First-principles data

1. pristine Co(0001), surface Co atom (bonded to 9 Co, and to 2 F of the adsorbate; 0.1 Å above the adsorbate-free surface's top heavy atom) beside reacted F2 (split into 2 × F (on Co)), coverage = 1.19/nm2: r²SCAN on r²SCAN+rVV10 geometries (remark: other products may be lower) initial-state Bader charge of Co (no core hole) 0.37 e, final-state Bader charge of Co, including the core-hole charge 0.20 e, ground-state μ_spin(Co) 2.03 μB, spin magnetic moment localised on the cobalt site with the core-level vacancy present 0.68 μB
2. adsorbate-free CoSi2(111) cut to expose an intact Si-Co-Si sandwich layer, surface Co atom (bonded to 7 Si, and to C of the adsorbate; 0.2 Å below the adsorbate-free surface's top heavy atom; one of 2 alike) beside reacted Co2(CO)8 (split into 2 × C4CoO4 (on Co and Si)), coverage = 0.91/nm2: r²SCAN on r²SCAN+rVV10 geometries (remark: other products may be lower) initial-state Bader charge of Co (no core hole) -0.58 e, final-state Bader charge of Co, including the core-hole charge -0.40 e, initial-state ΔBE(Co 2p3/2) range across like atoms (max − min) 0.15 eV